First-principles data

When monoclinic RuMgGe$_2$O$_6$ in No. 12 (lattice parameters set to MgRuPb$_2$O$_6$ values) is calculated with DFT (PBEsol), the mean nearest-neighbour distance is 1.995 Å and the ⟨d⟩ from the Ge site to its 5 NNs is 2.222 Å.

When rhombohedral SnPbSSe in No. 160 (pressure: 3 GPa) is calculated with r2SCAN meta-GGA (remark: without LO-TO splitting), the maximum zone-center phonon frequency (no LO-TO splitting) is 197 cm⁻¹.

We ran DFT-LDA on tetragonal BiIn in No. 129 ((001)-plane biaxial strain: +2.4%) and found that its softest optical mode frequency at q = 0 (negative if unstable) is 37.87 cm⁻¹.

We ran r2SCAN meta-GGA on Zr3VP4 in P3m1 and found that its theoretical band gap is 0.00 eV.

When Y2AuZn in Pm is calculated with MACE-MPA-0 (machine-learned potential) (remark: doubtful; without LO-TO splitting), the maximum zone-center phonon frequency (no LO-TO splitting) is 139 cm⁻¹.

When orthorhombic Pt$_2$Mo in No. 71 (uniaxially strained by -1% along [100]) is calculated with HSE06 hybrid DFT, the theoretical band gap is 0.00 eV.

When tetragonal Mn$_2$As in No. 129 (uniaxially strained by +2% along [100]) is calculated with HSE06 hybrid DFT, the net spin moment is 2.95 Bohr magnetons per atom.

We ran AK13 on rhombohedral TlCaSeCl in No. 160 and found that its one-third of the trace of the high-frequency dielectric tensor is 4.063, its long-wavelength index of refraction (isotropic average) is 2.016 and its linear birefringence (e-ray index minus o-ray index) is -0.133.

When monoclinic Si$_2$GeC in No. 8 is calculated with r2SCAN meta-GGA, the volume is 14.9 Å3/atom.

We ran DFT (PBEsol) on tetragonal Ru$_4$Nb$_5$Hf$_3$ in No. 139 (+2% axial strain along [001] at fixed cross-section) and found that its theoretical band gap is 0.00 eV.

We ran HISS on tetragonal MgB$_2$GeN$_4$ in No. 121 (+2.4% axial strain along [100] at fixed cross-section) and found that its theoretical band gap is 5.12 eV.

When tetragonal SnCdS$_2$ in No. 123 is calculated with HSEsol, the theoretical band gap is 0.00 eV.

We ran DFT (PBEsol) on TaNS in C2/m (remark: doubtful: it relaxed to a cell whose proportions differ from the given one's by over 8%) and found that its orientationally averaged effective hole mass (harmonic average) is 1.083 m₀, its shear modulus (VRH average) is 15.84 GPa, its polycrystalline Young's modulus (Hill) is 41.43 GPa, its Hill-averaged Poisson ratio is 0.308 and its isotropic aggregate V$_P$ is 2.918 km/s.

We ran DFT-LDA on monoclinic HgSbO$_2$I in No. 11 and found that its volume is 21.2 Å3/atom.

When monoclinic SnGeSi in No. 12 ((100)-plane biaxial strain: -1.6%) is calculated with PET-OMAD-S (machine-learned potential), the E$_{strain}$ is 4.666 meV per atom and the half-trace of the in-plane stress tensor (compression negative) is -1.860 GPa.

When rhombohedral Pb$_4$BeSSe$_4$ in No. 160 is calculated with r2SCAN+SOC, the E$_f$ is -0.44 eV atom⁻¹.